At the HSE06 on r2SCAN geometries level, an O atom (bonded to 1 In and 3 Zn; 2.84 Å from the defect) at an O vacancy holding one H (charge +1; as H on metal; the missing O was bonded to 1 Ga and 2 Zn; nearest metals Zn at 1.9 Å, Zn at 2.1 Å, Ga at 2.1 Å, Zn at 2.8 Å and In at 3.3 Å) in amorphous form of InGaZnO₄ (remark: such values missed their lab check; a learned potential made the glass; includes a lasting rearrangement of the glass) shows an oxygen-17 quadrupolar coupling C_Q of -1.54 MHz.

At the r2SCAN+rVV10 level, adsorbed HfCl₄ on clean TiN(100) (non-dissociative adsorption, θ = 0.86 nm⁻²) shows a surface preparation energy (distortion to the adsorption geometry) of 0.76 eV, a molecular deformation energy on adsorption of 2.70 eV, an interaction energy of the deformed adsorbate and surface of -7.14 eV, an E_ads,nl (nonlocal dispersion part of the adsorption energy) of -0.72 eV, a ΔE_ZPE on adsorption of 0.03 eV and a highest adsorbate harmonic frequency of 322 cm-1.

At the unimolecular rate theory on ωB97M-V//PBE0-D3(BJ) level, gaseous Al(Me-amd)(C2H5)2 (10 Pa in 100 Pa of N2, Me-amd: N,N'-dimethylacetamidinate) (remark: this method missed its lab check on main-group rates) shows a log10(total rate constant/s⁻¹) for single-step unimolecular thermal decomposition at 100 °C of -16.1, a log10(total rate constant/s⁻¹) for single-step unimolecular thermal decomposition at 200 °C of -10.0, a log10(total rate constant/s⁻¹) for single-step unimolecular thermal decomposition at 300 °C of -5.9, a log10(total rate constant/s⁻¹) for single-step unimolecular thermal decomposition at 400 °C of -3.0 and a temperature giving a total first-order rate constant of 0.01 s⁻¹ for one-step unimolecular decomposition of 445 °C.

According to DFT-r2SCAN, an O atom (bonded to 3 In; 2.36 Å from the defect) at interstitial H (charge -1; as a hydroxyl; nearest metals In at 2.6 Å, In at 2.6 Å, In at 2.8 Å, Zn at 3.1 Å and In at 3.2 Å) in amorphous 2:2:1 indium-gallium-zinc oxide (remark: such values missed their lab check; a learned potential made the glass; metals trap two of the electrons, and in HSE06 such forms are almost never as stable as charge +1; includes a lasting rearrangement of the glass) has an oxygen-17 quadrupolar coupling C_Q of 4.67 MHz and an electric field gradient asymmetry parameter of 0.23.

At the optB88-vdW//r2SCAN+rVV10 level, RuO4 adsorbed on a full inhibitor layer of acetylacetone (enol) (bound by Hacac + NH2* → C5H7O2* + NH3; 3.4 per nm²), less one molecule per cell, on a-Si₃N₄ with 4.3 NH₂/nm² and 4.3 NH/nm² (1.16 nm² supercell) (remark: not checked against measurements; one patch of a glass that a learned potential made; the slab has a lower form) shows a ΔE_ads for the molecularly adsorbed state (negative = stable) of -0.69 eV.

At the rev-vdW-DF2 level, the band of the Si-C stretch of CH3 bonded to Si (mixed with the rock of CH3 bonded to Si; 2 modes per cell) at the reacting site after the step O-H* + SiMe3(NMe2) → O-SiMe3* + HNMe2 on 4H-SiC(0001) with 1 ML of OH atop the surface Si atoms (cell area 1.0 nm²) (remark: an idealized termination; the product may have lower forms) shows an avg. bond length (stretching bonds) of 1.876 angstrom.

According to PBE0-D3(BJ), gaseous [Ga(NH2)3]2 has a shortest Ga–N bond distance between the central atom and a ligand of 1.849 angstrom, a longest Ga-N bond length, centre to ligand of 2.004 angstrom, an IAO net atomic charge on the central gallium atom of 1.03 e, an atoms-in-molecules (AIM) charge of the central Ga atom of 1.73 e and a M–M distance, where M is the central atom of 2.918 angstrom.

At the DFT-HSE06 level, defect complex of an oxygen vacancy and an added sulfur atom near the a-Al₂O₃/a-InGaZn₄O₇ heterointerface (depth in a-Al₂O₃ = 0.1 Å, relative to interface 1) (remark: one site in one model; not checked against measurements) shows a binding energy Eb referenced to an isolated S atom, positive for a bound state, with the defect charge unchanged at +1 of 3.25 eV.

According to HSE06 on r2SCAN geometries, one Ga interstitial in carbon-doped oxide (SiCOH) with one in four bridges being CH₂ (charge 0 e, most stable site in each amorphous cell, cell-averaged) (remark: not checked against measurements; the glass is a bond-switching model) has a solution energy relative to a free Ga atom of -0.18 eV.

According to HSE06 on r2SCAN geometries, an O atom (bonded to 2 Ga and 1 Zn; 3.57 Å from the defect) at interstitial H (charge -1; as a hydroxyl; nearest metals Ga at 2.3 Å, In at 2.5 Å, Ga at 2.6 Å, In at 2.8 Å and Ga at 2.9 Å) in amorphous 1:2:1 indium-gallium-zinc oxide (remark: such values missed their lab check; a learned potential made the glass; it may ionize in a larger cell; metals trap two of the electrons, and in HSE06 such forms are almost never as stable as charge +1; includes a lasting rearrangement of the glass) has an oxygen-17 quadrupolar coupling C_Q of 5.48 MHz.

According to PBE0-D3(BJ)//ωB97X-D3(BJ), the gas-phase ion-pair formation e⁻ + n-C3F7OCF=CF2 → CF2CFOCF2CF2⁺ (rearranged) + CF3⁻ + e⁻ (parent molecule: perfluoro(propyl vinyl ether)) (remark: not checked against measurements) has a minimum energy thermochemically required for the reaction at 0 K of 10.26 eV.

At the DFT-r2SCAN level, a regular Zn-O bond near the interface of amorphous SiO2 on amorphous InGaZnO4 (model 2) (0.1 Å into the amorphous SiO2 from interface 1, total charge 0, reaction: Zn-O + H2O → Zn-OH + H-O) (remark: one path at one site in one model; the start is hardly a minimum; only H's modes are counted, with one too many at the saddle; not checked against measurements) shows a ZPE correction to Ea,fwd with ordinary hydrogen (protium) of -0.068 eV, a change in forward barrier height due to zero-point energy, deuterated of -0.048 eV, a zero-point vibrational energy correction to the reverse activation barrier, ordinary hydrogen (¹H) of -0.059 eV, a zero-point energy correction to the reverse barrier for deuterium of -0.042 eV, a ΔZPE of reaction for H of -0.008 eV and a ZPE correction to ΔE_rxn with D in place of H of -0.006 eV.

At the r2SCAN+rVV10 level, Hf₀.₅Zr₀.₅O₂ + 6.25 at.% Ni (cation basis), orthorhombic Pbca, antipolar, with 3.12% of O sites empty to balance the dopant charge (zero stress, one Hf₁₅Zr₁₅Ni₂O₆₂ special quasirandom structure (SQS)) (remark: not checked against measurements) shows a relative energy (polar Pca2_1 phase = 0) of -9.6 meV per formula unit.

According to binary-encounter-Bethe (BEB) theory on Hartree-Fock orbitals with an ωB97M-V threshold, gaseous NbH2 (name: niobium dihydride) (remark: not checked against measurements; its ionization threshold is unsure; Hartree-Fock's electronic state may differ from DFT's) has an electron-impact ionization rate constant (Maxwellian EEDF, Te = 2 eV) of 6.4e-16 m³/s, an electron-impact ionization rate constant (Maxwellian EEDF, Te = 3 eV) of 3.7e-15 m³/s, an electron-impact ionization rate constant (Maxwellian EEDF, Te = 5 eV) of 1.8e-14 m³/s and an electron-impact ionization rate constant (Maxwellian EEDF, Te = 10 eV) of 6.9e-14 m³/s.

At the r2SCAN with semicore states level, an O atom (bonded to 1 In and 2 Ga at 1.82 to 2.15 Å) (the lower in coupling of 2 such) in a-In-Ga-O (cation ratio In:Ga = 3:1) (undefected host, quenched structure no. 4) (remark: such values missed their lab check; a learned potential made the glass) shows an oxygen-17 quadrupolar coupling C_Q of -5.41 MHz.

At the DFT-HSE06 level, iron substituting for hafnium in monoclinic hafnium oxide (space group P2₁/c) (charge -1, spin 5/2, about C1 symmetry, nucleus: Hf with 7 O at 2.02 to 2.26 Å, 3.81 Å from the atom with the most spin) (remark: hardly checked against measurements for such a metal; the isotropic part lacks core polarization) shows a ¹⁷⁷Hf HFC principal value Aii (lowest in magnitude) of 4.18 MHz, a ¹⁷⁷Hf principal hyperfine coupling constant (middle by magnitude) of 4.20 MHz and a ¹⁷⁷Hf HFC principal value Aii (greatest in magnitude) of 5.20 MHz.